Formula & Symmetry & Theory & Remark & Result \\
\hline
orthorhombic BiCoSe & #31 & r2SCAN meta-GGA & - & 44 component of the elastic stiffness tensor in Voigt notation 75.4 GPa; 55 component of the elastic stiffness tensor in Voigt notation 50.5 GPa; 66 component of the elastic stiffness tensor in Voigt notation 62.0 GPa \\
tetragonal Pd6PtAu & #123 & r2SCAN meta-GGA & - & 11 component of the elastic stiffness tensor in Voigt notation 234 GPa; 12 component of the elastic stiffness tensor in Voigt notation 163 GPa; 13 component of the elastic stiffness tensor in Voigt notation 168 GPa; 33 component of the elastic stiffness tensor in Voigt notation 232 GPa; 44 component of the elastic stiffness tensor in Voigt notation 68.1 GPa; 66 component of the elastic stiffness tensor in Voigt notation 73.6 GPa \\
monoclinic C14H6AgN7O3 & #8 & r2SCAN+rVV10 & - & 44 component of the elastic stiffness tensor in Voigt notation 6.8 GPa; 55 component of the elastic stiffness tensor in Voigt notation 4.0 GPa; 66 component of the elastic stiffness tensor in Voigt notation 2.2 GPa; 15 component of the elastic stiffness tensor in Voigt notation 1.2 GPa; 25 component of the elastic stiffness tensor in Voigt notation 1.1 GPa; 35 component of the elastic stiffness tensor in Voigt notation 4.6 GPa \\
trigonal V3CrIn2C2 & #156 & r2SCAN meta-GGA & - & 11 component of the elastic stiffness tensor in Voigt notation 279 GPa; 12 component of the elastic stiffness tensor in Voigt notation 59.9 GPa; 13 component of the elastic stiffness tensor in Voigt notation 86.7 GPa; 33 component of the elastic stiffness tensor in Voigt notation 257 GPa; 44 component of the elastic stiffness tensor in Voigt notation 95.3 GPa; 14 component of the elastic stiffness tensor in Voigt notation 3.8 GPa \\
monoclinic Ga8O5(BO4)(BO3)3 & #8 & r2SCAN meta-GGA & - & 44 component of the elastic stiffness tensor in Voigt notation 75.8 GPa; 55 component of the elastic stiffness tensor in Voigt notation 75.8 GPa; 66 component of the elastic stiffness tensor in Voigt notation 77.0 GPa; 15 component of the elastic stiffness tensor in Voigt notation 0.4 GPa; 25 component of the elastic stiffness tensor in Voigt notation 4.1 GPa; 35 component of the elastic stiffness tensor in Voigt notation -0.1 GPa \\
cubic TiTaMnRu & #216 & r2SCAN meta-GGA & - & 11 component of the elastic stiffness tensor in Voigt notation 467 GPa; 12 component of the elastic stiffness tensor in Voigt notation 128 GPa; 44 component of the elastic stiffness tensor in Voigt notation 92.5 GPa \\
orthorhombic CaIrZnSn & #38 & r2SCAN meta-GGA & - & 11 component of the elastic stiffness tensor in Voigt notation 95.8 GPa; 12 component of the elastic stiffness tensor in Voigt notation 82.6 GPa; 13 component of the elastic stiffness tensor in Voigt notation 40.2 GPa; 22 component of the elastic stiffness tensor in Voigt notation 132 GPa; 23 component of the elastic stiffness tensor in Voigt notation 41.6 GPa; 33 component of the elastic stiffness tensor in Voigt notation 83.8 GPa \\
monoclinic ScAu2Zn2 & #11 & r2SCAN meta-GGA & elastically unstable & 11 component of the elastic stiffness tensor in Voigt notation 182 GPa; 12 component of the elastic stiffness tensor in Voigt notation 87.0 GPa; 13 component of the elastic stiffness tensor in Voigt notation 103 GPa; 22 component of the elastic stiffness tensor in Voigt notation 135 GPa; 23 component of the elastic stiffness tensor in Voigt notation 88.3 GPa; 33 component of the elastic stiffness tensor in Voigt notation 158 GPa \\